PBEsol run on FePdSb [P4/nmm], spins up-down-up-down finished: net magnetization = 0.0 μB per atom
r2SCAN run on orthorhombic intermetallic FeInPb [Ima2, orthorhombic] finished: net magnetization = 0.8 μB per atom
r2SCAN run on orthorhombic intermetallic Co2PtMn [Pmmm, orthorhombic] finished: net magnetization = 0.0 μB per atom
r2SCAN run on orthorhombic VSi2C3 [Cmc2_1, orthorhombic] finished: net magnetization = 0.2 μB per atom